Calculated properties

According to GGA-PBEsol, LaB6 in Pm-3m (lattice fixed to that of YB6) has a Poisson's ratio (Hill average) of 0.218, a longitudinal speed of sound in a polycrystal of 8.969 km/s, a transverse speed of sound in a polycrystal of 5.386 km/s and an elastic Debye temperature of 832.2 K. Measurements on unstrained LaB6 (Pm-3m) find a Poisson's ratio of 0.2 and a Debye temperature of 491 K (single crystal, overall value for both sublattices, single-crystal X-ray diffraction). According to GGA-PBE, Ga4ZnMgO8 in F-43m (lattice fixed to that of MgZnAl4O8) has a Poisson's ratio (Hill average) of 0.364, a longitudinal speed of sound in a polycrystal of 7.693 km/s, a transverse speed of sound in a polycrystal of 3.555 km/s and an elastic Debye temperature of 558.2 K.